Crystal & Space group & Method & Real part of the dielectric constant at a wavelength of 633 nm & Dielectric loss factor ε″ at 633 nm wavelength \\
\hline
Al$_2$BaMg$_2$ & No. 139 & r²SCAN & -5.3 & 18 \\
BaGe$_2$Ir$_2$ & No. 70 & r²SCAN & 6.6 & 10 \\